First-principles data

According to r2SCAN ΔSCF on r2SCAN+rVV10 geometries, a surface Hf atom (bonded to 6 O, and to O of the adsorbate; 2.0 Å below the adsorbate-free surface's top heavy atom) beside reacted SiMe3(OMe) (split into C3H9Si (on O) and CH3O (on Hf)) on hydroxylated m-HfO2(-111) slab with 2.3 singly coordinated and 2.3 bridge-bonded OH groups per nm² of surface (coverage 0.76 per nm²) (remark: its lab check passed, but had no case like this; other products may be lower; less sure for a transition metal in a compound) has a core-level Hf 4f7/2 binding-energy shift (relative to the substrate's own line) of -0.15 eV, an initial-state part of the Hf 4f7/2 shift (relative to the substrate's own line) of -0.24 eV and a final-state (screening) part of the Hf 4f7/2 shift (relative to the substrate's own line) of 0.09 eV.